Calculated properties

r²SCAN run on tetragonal Ti2Co3RhIn2 in P4/nmm finished: bulk modulus = 159 GPa
r²SCAN run on monoclinic YAg2ScO4 in P21/m finished: formation energy = -2.5 eV per atom
r²SCAN run on Sc2Au4ZnAl in P-3m1 finished: formation energy = -0.7 eV per atom
HSEsol run on rhombohedral Li10ZnSn4Te5Se9 in R3 finished: magnetic moment = 0.0 μB per atom